formula  symmetry  theory  remark  E_mix (ref. Nb3VS10 and Ta3VS10, both Pm) [meV/atom]
TaNb2VS10  Pm  DFT-LDA  doubtful: it includes the strain energy of another functional's geometry  0.316